HSE06 on r²SCAN geometries gives an O atom (bonded to 1 Ga and 2 Zn; 2.74 Å from the defect) at an O vacancy holding one H (charge +1; as H on metal; the missing O was bonded to 2 Ga and 1 Zn; nearest metals Ga at 1.8 Å, Ga at 2.0 Å, Zn at 2.7 Å, Zn at 2.9 Å and Zn at 3.2 Å) in amorphous InGaZnO4 (cooled at 3 K/ps) (remark: such values missed their lab check; a learned potential made the glass) a ¹⁷O quadrupole coupling C_Q (eQV_zz/h) of 5.52 MHz.

LAK on r²SCAN geometries predicts that an O atom (bonded to 3 Ga; 3.24 Å from the defect) at interstitial H (charge +1; as a hydroxyl; nearest metals Ga at 2.4 Å, Ga at 2.5 Å, Ga at 2.5 Å, Ga at 2.7 Å and Ga at 2.8 Å) in amorphous Ga2O3 (remark: such values missed their lab check; a learned potential made the glass) has a ¹⁷O quadrupole coupling C_Q (eQV_zz/h) of 5.40 MHz.

HSE06 on r²SCAN geometries gives an O atom (bonded to 2 Ga and 1 Zn; 3.27 Å from the defect) at an O vacancy (charge +2; the missing O was bonded to 1 In, 1 Ga and 1 Zn; nearest metals Zn at 1.7 Å, Ga at 2.0 Å, In at 2.3 Å, Ga at 2.6 Å and Ga at 2.8 Å) in a-In–Ga–Zn–O with cation ratio In:Ga:Zn = 1:3:2 (remark: such values missed their lab check; a learned potential made the glass) a ¹⁷O quadrupole coupling C_Q (eQV_zz/h) of 4.84 MHz.

HSE06 on r²SCAN geometries gives an O atom (neighbours Ga at 1.86 Å (which has 4 O), Ga at 1.88 Å (4 O), Zn at 1.99 Å (3 O); 2.93 Å from the defect) at an O vacancy holding one H (charge +1; as H on metal; the missing O was bonded to 1 In and 2 Ga; nearest metals Zn at 2.0 Å, In at 2.3 Å, Ga at 2.7 Å, Ga at 3.1 Å and Ga at 3.4 Å) in amorphous In-Ga-Zn oxide (In:Ga:Zn = 1:4:1) (remark: such values missed their lab check; a learned potential made the glass; includes a lasting rearrangement of the glass) a ¹⁷O quadrupole coupling C_Q (eQV_zz/h) of 4.64 MHz and an EFG asymmetry parameter η of 0.33.